First-principles data

Calculations on Na on In's site in bixbyite In2O3 in Ia-3 (charge -1, spin 1/2, on the In site with 6 O at a mean 2.18 Å, about C1 symmetry, nucleus: In with 6 O at 2.12 to 2.22 Å, 2.16 Å from the atom with the most spin) with PBEsol on HSE06 geometries (remark: this charge is never the stable one; the isotropic part lacks core polarization) yield an isotropic ¹¹⁵In hyperfine coupling a of -107 MHz and an axial ¹¹⁵In hyperfine coupling b (A∥ = a + 2b) of -1.71 MHz.
Calculations on $\mathrm{Hf_{In}}$-$\mathrm{O_{i}}$ in ZnGaInO$_{4}$ in P2/m, monoclinic (Ga and Zn ordered in rows, charge 0, spin 1/2, on the In site with 6 O at a mean 2.19 Å, about Cs symmetry, nucleus: In with 6 O at 2.09 to 2.25 Å, 4.45 Å from the atom with the most spin, mean of 2 alike) with r2SCAN on HSE06 geometries (remark: this charge is never the stable one; the isotropic part lacks core polarization) yield an isotropic ¹¹⁵In hyperfine coupling a of 20.3 MHz and an axial ¹¹⁵In hyperfine coupling b (A∥ = a + 2b) of 2.11 MHz.